According to r2SCAN+rVV10, a freestanding (-111)-oriented monoclinic ZrO<sub>2</sub> (P21/c) thin film with a thickness of 6 cation layers (bare) (remark: not checked against measurements) has a mean cation–anion bond length in cation layer 1 (numbered from the surface, average of the two faces) of 2.123 angstrom, a mean cation–anion bond length in cation layer 2 (numbered from the surface, average of the two faces) of 2.143 angstrom and a mean cation–anion bond length in cation layer 3 (numbered from the surface, average of the two faces) of 2.143 angstrom.

According to r2SCAN+rVV10, a free-standing Hf<sub>0.5</sub>Zr<sub>0.5</sub>O<sub>2</sub> slab (parent phase: polar orthorhombic Pca21, orientation: (010), cation layers: 6) (polar axis c, Hf and Zr in alternate planes, with 3 H2O taken up on each face per 27 Å² cell) (remark: not checked against measurements) has a mean cation–anion bond length in cation layer 1 (numbered from the surface, average of the two faces) of 2.135 angstrom, a mean cation–anion bond length in cation layer 2 (numbered from the surface, average of the two faces) of 2.141 angstrom and a mean cation–anion bond length in cation layer 3 (numbered from the surface, average of the two faces) of 2.140 angstrom.

At the r2SCAN+rVV10 level, a free-standing brookite TiO<sub>2</sub>(100) slab with 6 cation layers (indexed on a 9.2 × 5.4 × 5.1 Å cell, with 1 HF taken up on each face per 28 Å² cell) (remark: not checked against measurements) shows a mean cation–anion bond length in cation layer 1 (numbered from the surface, average of the two faces) of 1.886 angstrom, a mean cation–anion bond length in cation layer 2 (numbered from the surface, average of the two faces) of 1.941 angstrom and a mean cation–anion bond length in cation layer 3 (numbered from the surface, average of the two faces) of 1.944 angstrom.

According to r2SCAN+rVV10, a free-standing HfO<sub>2</sub> slab (parent phase: polar orthorhombic Pca21, orientation: (110), cation layers: 8) (polar axis c, with 1 × (O added as a peroxide) on each face per 36 Å² cell) (remark: not checked against measurements) has a mean metal–ligand bond distance ⟨d⟩ in metal layer 1 numbered from the termination with the higher vacuum level of 2.095 angstrom, a mean metal–ligand bond distance ⟨d⟩ in metal layer 2 numbered from the termination with the higher vacuum level of 2.090 angstrom, a mean metal–ligand bond distance ⟨d⟩ in metal layer 3 numbered from the termination with the higher vacuum level of 2.131 angstrom, a mean metal–ligand bond distance ⟨d⟩ in metal layer 4 numbered from the termination with the higher vacuum level of 2.126 angstrom, a mean metal–ligand bond distance ⟨d⟩ in metal layer 5 numbered from the termination with the higher vacuum level of 2.124 angstrom and a mean metal–ligand bond distance ⟨d⟩ in metal layer 6 numbered from the termination with the higher vacuum level of 2.131 angstrom.

According to r2SCAN+rVV10, a free-standing (110) film of 10 cation layers cut from rock salt (Fm-3m) MgO (2×2 cell, with 3 H2O taken up on each face per 50 Å² cell) (remark: not checked against measurements; sensitive to the arrangement of H) has a mean metal–ligand bond distance ⟨d⟩ in metal layer 1 numbered from the termination with the higher vacuum level of 2.034 angstrom, a mean metal–ligand bond distance ⟨d⟩ in metal layer 2 numbered from the termination with the higher vacuum level of 2.070 angstrom, a mean metal–ligand bond distance ⟨d⟩ in metal layer 3 numbered from the termination with the higher vacuum level of 2.095 angstrom, a mean metal–ligand bond distance ⟨d⟩ in metal layer 4 numbered from the termination with the higher vacuum level of 2.093 angstrom, a mean metal–ligand bond distance ⟨d⟩ in metal layer 5 numbered from the termination with the higher vacuum level of 2.094 angstrom and a mean metal–ligand bond distance ⟨d⟩ in metal layer 6 numbered from the termination with the higher vacuum level of 2.094 angstrom.

According to r2SCAN+rVV10, an unsupported ultrathin film of alpha-phase Al<sub>2</sub>O<sub>3</sub> (corundum, R-3c) consisting of 8 cation layers parallel to (0001) (indexed on a 4.8 × 4.8 × 13.0 Å cell, with 1 × (O replaced by NH) on each face per 20 Å² cell) (remark: not checked against measurements) has a mean cation–anion bond length in cation layer 1 (numbered from the surface, average of the two faces) of 1.805 angstrom, a mean cation–anion bond length in cation layer 2 (numbered from the surface, average of the two faces) of 1.904 angstrom, a mean cation–anion bond length in cation layer 3 (numbered from the surface, average of the two faces) of 1.903 angstrom and a mean cation–anion bond length in cation layer 4 (numbered from the surface, average of the two faces) of 1.898 angstrom.